DFT results

compound; space group; case; method; remark; result
HgZn3STe3; R3m; -; OFR2; -; E_form -0.43 eV per atom
Ag2InScSe3S; P1; -; HSE06; -; calculated band-gap energy 2.20 eV
RbAgGe2; P4/mmm, tetragonal; -; SevenNet-0 (machine-learned potential); doubtful: it relaxed to a cell whose proportions differ from the given one's by over 8%; E_form 0.54 eV per atom
chalcopyrite-type CuPN2; -; +0.8% uniaxial strain along [001]; TPSS; -; calculated band-gap energy 1.88 eV